Simulation summary

| Compound | Symmetry | Case | Method | Remark | Result | experiment |
|---|---|---|---|---|---|---|
| Hg3ZnS4 | P-43m | (100) surface, ending in half a plane of Hg over 2 S | r2SCAN+rVV10 | - | perpendicular relaxation of the outermost mercury atoms away from the slab's central plane -1.19 Å | - |
| BaMgTe₂ | Pnma | point defect N_Te, 4c site (0.13, 0.25, 0.75) | r2SCAN+rVV10 with HSE06 band edges | - | emission FWHM at 300 K for electron capture in charge state 0 0.41 eV | - |
| Sr₃Sc₂O₆ | I4/mmm | (103) surface, Sr-terminated, with 2 O beneath, from the bulk band edges | DFT (r2SCAN) | - | ionisation energy 3.48 eV | - |
| ordered AgAlTe₁.₅S₀.₅ | C2 | (110) surface, Ag-terminated, with Te beneath, from the bulk band edges | hybrid DFT (HSE06) | - | ionisation energy 5.66 eV | - |
| Ni₃Sn(PO₄)₄ | Pm | (101̄) surface, terminated by half a layer of O, with NiO beneath, from the bulk band edges | hybrid DFT (HSE06) | - | ionisation energy 9.00 eV | - |
| MAX-phase Zr₂InN | - | (101̄1) surface, N-terminated, with In beneath | DFT (r2SCAN) | - | E_vac − EF 3.95 eV | - |
| Sc₃FeSi₃ | C2/m | (201̄) surface, Sc-terminated, with Sc₂Si beneath | DFT (r2SCAN) | - | E_vac − EF 3.00 eV | - |
| Sr₂YAg₅S₆ | C2/m | point defect Li_Sr, growth conditions giving the lowest defect formation energy | r2SCAN with HSE06 band edges | - | formation energy for EF in the middle of the band gap 0.20 eV | - |
| MgGeN₂ | I4̄2d | point defect Li_Mg | r2SCAN with HSE06 band edges | further charges may be stable | number of unpaired electrons (q = 0) 1; number of unpaired electrons (q = -1) 0.00 | - |
| TmPtSb | F-43m | Ge on Sb's site | hybrid DFT (HSE06) | 4f levels left out | ε(0/1−) − Ev 0.01 eV; Ec − ε(0/1−) 0.60 eV | - |
| AgNb(PO₄)₂ | C2/m | point defect N_O, 8j position, fractional coordinates 0.08, 0.26, 0.67, at the defect's most favourable allowed chemical potentials | r2SCAN with HSE06 band edges | further charges may be stable | formation energy for EF in the middle of the band gap 3.25 eV | - |
| langasite-type Ca₃Al₃NbSi₂O₁₄ | - | calcium hopping between interstitial positions, ion charge: 2, path: the easiest that leads in all three directions | r2SCAN on a learned potential's paths | - | Em (3D) 0.94 eV | - |
| GeIBr | P3m1 | - | r2SCAN+rVV10 | - | exfoliation energy per unit area 13.5 meV/Å²; exfoliation energy 66 meV atom⁻¹; vacuum potential jump across the isolated layer 0.45 eV | - |
| ErBi₂O₄Cl | P4/mmm | point defect V_Er, growth conditions giving the lowest defect formation energy | r2SCAN with HSE06 band edges | further charges may be stable | formation energy E_f of the defect with charge +3 for a Fermi level at the top of the valence band 4.97 eV; formation energy E_f of the defect with charge +1 for a Fermi level at the top of the valence band 5.41 eV; formation energy E_f of the defect with charge 0 for a Fermi level at the top of the valence band 6.37 eV; formation energy E_f of the defect with charge -1 for a Fermi level at the top of the valence band 7.26 eV; formation energy E_f of the defect with charge -2 for a Fermi level at the top of the valence band 7.68 eV; formation energy E_f of the defect with charge -3 for a Fermi level at the top of the valence band 8.80 eV | - |
| pyrochlore iridate Y₂Ir₂O₇ | - | isolated Cu impurity | DFT (r2SCAN) | it replaces Y; with a chemical potential of -8.17 eV for the replaced atom | heat of solution ΔH_sol from the pure element 0.00 eV | - |
| Pr₂(HPO₃)₃·H₂O | P2₁/c | - | DFT (r2SCAN) | - | shortest H–O distance 0.98 Å; shortest H–P distance 1.40 Å; shortest P–O distance 1.50 Å; shortest Pr–O distance 2.35 Å | - |
| Sr3CaRhO6 | R-3c | (11-20) surface, ending in 2 Sr over 2 O, from the bulk band edges | DFT (r2SCAN) | - | ionisation energy 2.86 eV | - |
| Ga-1212 (Sr₂YCu₂GaO₇) | - | (411) surface, Sr-terminated, with Cu₂O₄ (out of Cu₂O₅) and Y₂O beneath, from the bulk band edges | DFT (r2SCAN) | - | ionisation energy 4.53 eV | - |
| WO₃ | P2₁2₁2₁ | (001) surface, O-terminated, with WO₂ beneath, from the bulk band edges | hybrid DFT (HSE06) | - | conduction band minimum below the vacuum level 5.93 eV | WO3 (P21/c): electron affinity = 6.4 eV |
| Ba₂TiS₄ | P2₁/m | point defect V_S, Wyckoff position 4f (-0.01, 0.01, 0.72) | r2SCAN+rVV10 with HSE06 band edges | further charges may be stable | 0–0 transition energy for electron capture starting from charge state +2 1.78 eV; lattice relaxation energy for electron capture by the +2 charge state 0.88 eV; peak emission energy Eem for electron capture at charge +2 (if radiative) 0.89 eV; emission FWHM at 300 K for electron capture in charge state +2 0.51 eV | - |
| NaCl-type DySb | - | (111) surface, terminated by half a layer of Sb, with Dy beneath | r2SCAN+rVV10 | - | perpendicular relaxation of the outermost antimony atoms away from the slab's central plane -0.02 Å | - |
| Ba5Ru2O9(O2) | C2/c | (001) surface, ending in half a plane of O over Ba and O | DFT (r2SCAN) | - | surface energy 0.71 J/m2 | - |
| ordered Cd₀.₅Zn₀.₅Se | P4̄m2 | (100) surface, CdSe-terminated, with ZnSe beneath, from the bulk band edges | r2SCAN+rVV10 | - | ionisation energy 5.83 eV | - |
| YAgSe₂ | P4̄2₁m | (110) surface, terminated by half a layer of Ag, with Se beneath, from the bulk band edges | hybrid DFT (HSE06) | - | ionisation energy 5.87 eV | - |
| PdGe₂ | Fm3̄m | (110) surface, PdGe₂-terminated, with PdGe₂ beneath | DFT (r2SCAN) | - | perpendicular relaxation of the outermost palladium atoms away from the slab's central plane -0.12 Å; perpendicular relaxation of the outermost germanium atoms away from the slab's central plane 0.02 Å | - |
| ε-InSe | - | one indium and one selenium atom with their lattice sites swapped, charge: 0 | r2SCAN+rVV10 | ends as another defect, in which an exchanged atom lies far from the site that it was given | formation energy of a pair of neighbouring anti-site defects 4.48 eV | - |
| ordered Cd₀.₅Zn₀.₅Te₀.₅Se₀.₅ | Cc | (001) surface, terminated by Cd (out of CdZn), with TeSe beneath, from the bulk band edges | hybrid DFT (HSE06) | - | ionisation energy 5.54 eV | - |
| spinel Y2MgS4 | Fd-3m | Zr on Y's site | r2SCAN with HSE06 band edges | further charges may be stable | PL band width W(300 K) for hole capture by the 0 state 0.35 eV | - |
| BN | P6₃/mmc | palladium hopping between interstitial positions, hexagonal, charge state 0 | hybrid DFT (HSE06) | - | migration barrier within the (0 0 1) plane 0.04 eV | - |
| Mg₈ZnGa₂ | C2/m | (010) surface, Mg₈ZnGa₂-terminated, with Mg₈ZnGa₂ beneath | DFT (r2SCAN) | - | mean in-plane tensile surface stress 1.4 N/m | - |
| KMo₂O₂Cl₇ | C2/c | (010) surface, KCl₃-terminated, with 2 Cl and O₂Cl₂ beneath, from the bulk band edges | r2SCAN+U+rVV10 | - | conduction band minimum below the vacuum level 4.45 eV | - |
| Cs₂Ge₂Se₅ | C2/c | (110) surface, Cs-terminated, with Se and 2 Se beneath, from the bulk band edges | r2SCAN+rVV10 | - | ionisation energy 4.41 eV | - |